First-principles data

compound & symmetry & case & method & remark & result \\
\hline
Bi3SbSTe5 & #1 & neutral Bi-site vacancy (V_Bi) (site 2 of 3), periodic cell with 30 atoms & PBE+D3(BJ) & doubtful: the moment doesn't fit the electron count, so bands are partly filled on this k-mesh & M_tot per cell 0.636 μB; maximum local spin moment 0.098 μB \\
magnesium zinc cadmium oxide (MgZnCd4O6) & #8 & - & SevenNet-0 (machine-learned potential) & - & compression modulus 100 GPa \\
MgHg2 intermetallic & #139 & (1 1 0)-oriented surface, film thickness 10.8 Å & PBEsol & - & surface energy per unit area 0.4 J/m² \\
indium gallium aluminum nitride (In2Ga3AlN6) & #156 & O atom occupying a N lattice site (O_N) (site 6 of 6), 1 of 24 replaced & r2SCAN & - & cell length a 3.285 Å; lattice constant c 16.23 Å; average bond length at the dopant site (4 nearest neighbors) 2.060 Å; atomic volume change ΔΩ/Ω0 0.630 % \\
BaTa3O6 & Cm & neutral Ta interstitial, 30-atom cell & PBE & - & density of states within about 0.4 eV of the Fermi energy 0.300 states/eV per atom \\
NiCu & C2/m & - & WC & doubtful: it includes the strain energy of another functional's geometry & E_form 0.0 eV/atom \\
Pb2SSe & P4/mmm & (110) surface, 9.0 Å film & WC & - & ionization potential 4.3 eV \\
Ga3In3Se4S2 & - & atomically thin sheet & HSE06@PBE & doubtful & EA 3.8 eV \\